With HSE, we obtain for a (100)-oriented AuAsO4 surface (I-4) (9.0 Å thin film) a surface energy per unit area of 0.4 J m-2.
Calculations on a (010)-oriented LaIrZn surface (Pnma) (8.3 Å thin film) with HSE yield a calculated bandgap energy of 0.0 eV.
With GGA-PBEsol, we obtain for Li incorporated on the Au sublattice in tetra-auricupride (AuCu) (1 of 16 replaced) a density of states N(E) averaged over approximately EF ± 0.4 eV of 0.291 states/eV per atom.
Calculations on Pd incorporated on the Ga sublattice in α-Ga2O3 (R-3c) (1 of 16 replaced) with GGA-PBEsol yield a total magnetic moment per cell of 1 μ_B and a largest local magnetic moment (spin contribution) of 0.540 μ_B.
Calculations on Cd4SeTe3 (Amm2) with GGA-PBEsol yield a conduction-band effective mass of 0.04 m_0.
With GGA-PBEsol, we obtain for MgGaAlSe3Te (P1) a B0 of 34 GPa.
With HISS+SOC, we obtain for BiAs3Se6 (P2_1/m) a calculated lowest direct bandgap of 1.180 eV.
With GGA-PBEsol, we obtain for Cd incorporated on the In sublattice in Sr3InCrO6 (R-3c) (1 of 4 replaced) (remark: not the ground state) a calculated widest gap in the density of states around EF of 1.046 eV and a calculated gap between the highest occupied and lowest unoccupied levels of 0.000 eV.
With BEEF-vdW, we obtain for a neutral Ca vacancy in CaNi2Ga2 (I4/mmm) (25-atom cell, from the pure elements) (remark: doubtful: it includes the strain energy of another functional's geometry) a formation energy of 2.9 eV.
Calculations on ZrRh5In4 (P4/mmm) with GGA-PBEsol yield a lowest zone-center optical phonon frequency (negative if imaginary) of 54.57 cm-1.
With sX-LDA, we obtain for a (110)-oriented Cs2AgIrCl6 surface (Fm-3m) (10.7 Å thin film) a calculated lowest direct bandgap of 1.496 eV.
With GGA-PBEsol, we obtain for Ga2Al4P3Sb3 (P-4m2) a Hill-averaged shear modulus GH of 36.75 GPa, an E_VRH of 93.12 GPa, an elastic stiffness constant C11 of 124.2 GPa and an elastic stiffness constant C12 of 26.65 GPa.
Calculations on a (110)-oriented ZrInSn2 surface (P4/mmm) (10.9 Å thin film) with LDA (VWN) yield a calculated bandgap energy of 0.0 eV.
With HISS, we obtain for Ta substituting for Ti in TiIrZn2 (F-43m) (1 in 8) a density of states N(E) averaged over approximately EF ± 0.4 eV of 0.490 states/eV per atom.
With HSE, we obtain for GdLuTi4Ir4 (Cmmm) a formation enthalpy of -0.9 eV per atom.
Calculations on the neutral I self-interstitial in LiAg3I4 (I-42m) (relative to the pure elements, supercell of 32 atoms) with GGA-PBEsol (remark: doubtful) yield a formation energy of 0.9 eV.
Calculations on a (100)-oriented SrPtAgGa2 surface (P4/nmm) (8.8 Å thin film) with PET-OMat-S (machine-learned potential) yield a surface energy per unit area of 0.7 J m-2.
With r²SCAN, we obtain for MgScZr2 (P4mm) a cell volume per atom of 23 Å^3/atom.
Calculations on Nb2MoSi2 (P4/mbm) with PET-OMat-S (machine-learned potential) yield a B0 of 200 GPa.
With HSE, we obtain for neutral antisite Te on the Sn sublattice in SnGeSeTe (Pm) (relative to the pure elements, supercell of 32 atoms) (remark: doubtful: it includes the strain energy of another functional's geometry) a formation energy of 1.8 eV.
Calculations on the neutral S self-interstitial in MgCd2S2Se (Cm) (36-atom host supercell) with r²SCAN yield a calculated widest gap in the density of states around EF of 1.636 eV and a calculated gap between the highest occupied and lowest unoccupied levels of 1.636 eV.
With SevenNet-l3i5 (machine-learned potential), we obtain for a neutral Sn-on-Nb antisite in NbNi2Sn (Fm-3m) (32-atom cell, from the pure elements) a formation energy of 0.8 eV.
With r²SCAN, we obtain for Si incorporated on the P sublattice (site 1 of 4) in ordered InP0.5As0.5 (R3m) (1 of 12 replaced) an a-axis length of 4.252 Å, a lattice parameter c of 83.32 Å, a mean distance between the dopant and its 4 nearest neighbours of 2.572 Å and a per-atom volume change ΔV/V0 of 0.297 %.
Calculations on Al2InAs3 (Cmc2_1) with HISS yield a calculated bandgap energy of 2.5 eV.